According to DFT (PBE), Cu$_{2}$V$_{2}$O$_{7}$ (C2/m) has a length of lattice vector a of 8.698 Å, a lattice parameter b of 8.325 Å, a unit cell dimension c of 5.416 Å, a calculated density of 3.295 g/cm3, a mean nearest-neighbour (NN) spacing of 1.750 Å and a β (conventional cell) of 118.8 degrees. In experiments on Cu2V2O7 (β (ziesite), C2/c), the density is 3.869 g/cm³ (calculated from X-ray cell).